Simulation summary

When Bi substituting for Te (Bi_Te) in Se3 Te1 Zn4 (Pmm2) (1/4 substitution) is calculated with optB86b-vdW (remark: doubtful: it includes the strain energy of another functional's geometry), the ΔE_sub is 1.46 eV.
We ran PBEsol on Zn substituting for In (Zn_In) in B2 Fe1 In1 O6 (R3̄) (1/4 substitution) (remark: not the ground state) and found that its ΔE_sub is 1.71 eV.
When Si substituting for Ge (Si_Ge) in Ge2 Ir1 (Fm3̄m) (1/16 substitution) is calculated with PET-MAD-S 1.6 (machine-learned potential), the ΔE_sub is -0.43 eV.
We ran PBEsol on Ag substituting for Ir (Ag_Ir) (next to 4 Ir and 8 Ta) in Ir4 Ta3 W1 (Pmmm) (1/16 substitution) and found that its ΔE_sub is 1.78 eV.
When Cd substituting for Al (Cd_Al) in Al2 Ti5 Zn1 (C2/m) (1/8 substitution) is calculated with vdW-DF2 (remark: doubtful: it includes the strain energy of another functional's geometry), the ΔE_sub is 1.46 eV.
We ran PBEsol on N substituting for O (N_O) (site 1 of 2) in Na5 Np1 O6 (C2/m) (1/18 substitution) and found that its ΔE_sub is 5.24 eV.
We ran MACE-MPA-0 (machine-learned potential) on W substituting for Mo (W_Mo) in Mo1 Se2 Te2 V1 (P3m1) (1/4 substitution) (remark: doubtful: it includes the strain energy of another functional's geometry) and found that its ΔE_sub is 0.49 eV.
When Ta substituting for Nb (Ta_Nb) in Nb1 Te8 Zr3 (R3̄m) (1/4 substitution) is calculated with PET-OMat-S (machine-learned potential) (remark: doubtful: it includes the strain energy of another functional's geometry), the ΔE_sub is 0.19 eV.